Simulation summary

Formula; Space group; Case; Functional; Net moment [μB/atom]
tetragonal Ba5BiMn2O10; I4/mmm, #139; -; PBE+U; 0.4
monoclinic MnNiP2S6; C2, #5; -; HSE06; 0.3
monoclinic O13V6; C2/m, #12; -; HSE03; 0.2
monoclinic AsBFeNi; Pm, #6; at 6 GPa; PBEsol; 0.2